Computed values

Within a collision-limit estimate on r2SCAN-D4//PBE0-D3(BJ), the gas-phase reaction W(NtBu)2(OMe)2 → W(NtBu)2(OMe) + OMe (remark: not checked against measurements) is found to have a common logarithm of an upper bound on the high-pressure-limit rate constant in s⁻¹ at 200 °C of -25.1, a common logarithm of an upper bound on the high-pressure-limit rate constant in s⁻¹ at 300 °C of -17.2 and a common logarithm of an upper bound on the high-pressure-limit rate constant in s⁻¹ at 400 °C of -11.7.
Within a collision-limit estimate on PBE0-D3(BJ), the gas-phase reaction SnH3I → SnH3 + I (remark: not checked against measurements) is found to have a common logarithm of an upper bound on the high-pressure-limit rate constant in s⁻¹ at 200 °C of -13.6, a common logarithm of an upper bound on the high-pressure-limit rate constant in s⁻¹ at 300 °C of -8.4 and a common logarithm of an upper bound on the high-pressure-limit rate constant in s⁻¹ at 400 °C of -4.8.
Within a collision-limit estimate on PBE0-D3(BJ), the gas-phase reaction Zr(MeCp)(OEt)3 → Zr(MeCp)(OEt)2 + OEt (remark: not checked against measurements) is found to have a common logarithm of an upper bound on the high-pressure-limit rate constant in s⁻¹ at 200 °C of -26.4, a common logarithm of an upper bound on the high-pressure-limit rate constant in s⁻¹ at 300 °C of -18.2 and a common logarithm of an upper bound on the high-pressure-limit rate constant in s⁻¹ at 400 °C of -12.4.
the gas-phase reaction Fe(C6H6)(C4H6) → Fe(C4H6) + C6H6 (C4H6: butadiene) was studied in a collision-limit estimate on CCSD(T)//PBE0-D3(BJ) (remark: not checked against measurements; a large T1 diagnostic; the program warned about an electronic state), where its common logarithm of an upper bound on the high-pressure-limit rate constant in s⁻¹ at 200 °C equals -10.6, its common logarithm of an upper bound on the high-pressure-limit rate constant in s⁻¹ at 300 °C equals -5.2 and its common logarithm of an upper bound on the high-pressure-limit rate constant in s⁻¹ at 400 °C equals -1.4.
Within a collision-limit estimate on PBE0-D3(BJ), the gas-phase reaction Cr(tfac)3 → Cr(tfac)2 + tfac (tfac: trifluoroacetylacetonato) (remark: not checked against measurements) is found to have a common logarithm of an upper bound on the high-pressure-limit rate constant in s⁻¹ at 200 °C of -13.2, a common logarithm of an upper bound on the high-pressure-limit rate constant in s⁻¹ at 300 °C of -7.1 and a common logarithm of an upper bound on the high-pressure-limit rate constant in s⁻¹ at 400 °C of -2.9.
Within a collision-limit estimate on r2SCAN-D4//PBE0-D3(BJ), the gas-phase reaction Se(NiPr2)2 → Se(NiPr2) + NiPr2 (remark: not checked against measurements) is found to have a common logarithm of an upper bound on the high-pressure-limit rate constant in s⁻¹ at 200 °C of 6.7, a common logarithm of an upper bound on the high-pressure-limit rate constant in s⁻¹ at 300 °C of 9.1 and a common logarithm of an upper bound on the high-pressure-limit rate constant in s⁻¹ at 400 °C of 10.9.
Within a collision-limit estimate on CCSD(T)//PBE0-D3(BJ), the gas-phase reaction BiCl2 → BiCl + Cl (remark: not checked against measurements; spin-orbit coupling is treated only roughly) is found to have a common logarithm of an upper bound on the high-pressure-limit rate constant in s⁻¹ at 200 °C of -12.2, a common logarithm of an upper bound on the high-pressure-limit rate constant in s⁻¹ at 300 °C of -7.4 and a common logarithm of an upper bound on the high-pressure-limit rate constant in s⁻¹ at 400 °C of -4.1.
the gas-phase reaction W(NtBu)2Et2 → W(NtBu)2Et + Et was studied in a collision-limit estimate on r2SCAN-D4//PBE0-D3(BJ) (remark: not checked against measurements), where its common logarithm of an upper bound on the high-pressure-limit rate constant in s⁻¹ at 200 °C equals -12.1, its common logarithm of an upper bound on the high-pressure-limit rate constant in s⁻¹ at 300 °C equals -6.4 and its common logarithm of an upper bound on the high-pressure-limit rate constant in s⁻¹ at 400 °C equals -2.4.